Calculated properties

r2SCAN+rVV10 gives GaIO$_6$Zn (space group No. 150) a shear modulus of elasticity of 72 GPa and a Young's modulus E of 188 GPa.
r²SCAN predicts that CuHgLi$_3$S$_8$SiSnZn (space group No. 1) has a shear modulus of elasticity of 22 GPa and a Young's modulus E of 58 GPa.
r2SCAN+U predicts that F$_8$Fe$_8$Mg$_3$O$_{32}$S$_8$Ti (space group No. 1) has a shear modulus of elasticity of 35 GPa and a Young's modulus E of 91 GPa.
r²SCAN gives HfTa2B2 (space group P42/mnm) a shear modulus of elasticity of 165 GPa and a Young's modulus E of 401 GPa.
r2SCAN+U predicts that O$_{20}$SiV$_7$ (space group No. 2) has a shear modulus of elasticity of 20 GPa and a Young's modulus E of 49 GPa.
r²SCAN predicts that KHf3N4 (space group P63mc) (no spin) has a shear modulus of elasticity of 84.3 GPa and a Young's modulus E of 215 GPa.
r²SCAN gives Au$_6$KSb$_2$ (space group No. 123) a shear modulus of elasticity of 9 GPa and a Young's modulus E of 25 GPa.
r²SCAN predicts that ScSi (space group No. 62) has a shear modulus of elasticity of 78 GPa and a Young's modulus E of 189 GPa.
r²SCAN predicts that HS$_6$Ta$_3$Tl$_2$ (space group No. 193) has a shear modulus of elasticity of 27 GPa and a Young's modulus E of 70 GPa.
GGA-PBEsol gives Ge$_6$Pa$_4$Tc$_7$ (space group No. 229) a shear modulus of elasticity of 101 GPa and a Young's modulus E of 259 GPa.
r²SCAN predicts that ordered In$_{0.2}$Ga$_{0.8}$N (space group No. 156) has a shear modulus of elasticity of 93 GPa and a Young's modulus E of 239 GPa.
r²SCAN gives C$_5$NbZr$_4$ (space group No. 87) a shear modulus of elasticity of 187 GPa and a Young's modulus E of 447 GPa.
GGA-PBEsol gives Hf$_4$Zr$_5$ (space group No. 194) a shear modulus of elasticity of 44 GPa and a Young's modulus E of 115 GPa.
r²SCAN gives RbPt2Ge2 (space group Fmmm) a shear modulus of elasticity of 17 GPa and a Young's modulus E of 43 GPa.
r2SCAN+rVV10 gives As7Cl3 (space group P-3) a shear modulus of elasticity of 12 GPa and a Young's modulus E of 29 GPa.
r²SCAN predicts that O$_6$SnTi$_2$ (space group No. 15) has a shear modulus of elasticity of 90 GPa and a Young's modulus E of 236 GPa.
r²SCAN predicts that HNi$_2$Pt$_2$ (space group No. 166) has a shear modulus of elasticity of 85 GPa and a Young's modulus E of 225 GPa.
r2SCAN+rVV10 gives Pr$_3$SbSe$_3$ (space group No. 214) a shear modulus of elasticity of 25 GPa and a Young's modulus E of 63 GPa.
r²SCAN predicts that NaPt8 (space group C2/m) has a shear modulus of elasticity of 70 GPa and a Young's modulus E of 191 GPa.
r²SCAN predicts that HfNa$_3$NiO$_{12}$V$_3$ (space group No. 206) has a shear modulus of elasticity of 44 GPa and a Young's modulus E of 113 GPa.
r²SCAN predicts that FeMn$_2$N$_3$ (space group No. 164) has a shear modulus of elasticity of 68 GPa and a Young's modulus E of 182 GPa.
r²SCAN predicts that BLiS$_2$ (space group No. 122) has a shear modulus of elasticity of 41 GPa and a Young's modulus E of 105 GPa.
r²SCAN gives Sc2TaN2 (space group P4/nmm) a shear modulus of elasticity of 119 GPa and a Young's modulus E of 297 GPa.
r²SCAN predicts that Ba$_4$GeKSe$_4$ (space group No. 111) has a shear modulus of elasticity of 14 GPa and a Young's modulus E of 36 GPa.